Simulation summary

When Co2Ni3Si10 (space group R-3m) is calculated with PET-OMat-S (machine-learned potential), the shear modulus (Hill average) is 48.79 GPa, the Young's modulus (Hill average) is 132.1 GPa, the elastic constant C11 is 222.3 GPa, the elastic constant C12 is 118.2 GPa, the elastic constant C13 is 110.0 GPa and the elastic constant C33 is 229.9 GPa.
We ran PET-OMat-S (machine-learned potential) on Sr2AgCrO4 (space group P4/mmm) (remark: not the ground state) and found that its shear modulus (Hill average) is 53.47 GPa, its Young's modulus (Hill average) is 135.4 GPa, its elastic constant C11 is 247.2 GPa, its elastic constant C12 is 103.2 GPa, its elastic constant C13 is 24.62 GPa and its elastic constant C33 is 138.0 GPa.
In the lab, CaB6 (Pm-3m) shows a Young's modulus of 452 GPa (CaB6 type). We ran DFT-PBE on CaB6 (space group Pm-3m) and found that its shear modulus (Hill average) is 84.37 GPa, its Young's modulus (Hill average) is 212.9 GPa, its elastic constant C11 is 429.4 GPa, its elastic constant C12 is 8.77 GPa and its elastic constant C44 is 40.76 GPa.
When ZnSnO3 (space group R32) is calculated with SevenNet-0 (machine-learned potential), the shear modulus (Hill average) is 40.43 GPa, the Young's modulus (Hill average) is 111.5 GPa, the elastic constant C11 is 235.0 GPa, the elastic constant C12 is 144.2 GPa, the elastic constant C13 is 102.5 GPa and the elastic constant C33 is 220.1 GPa.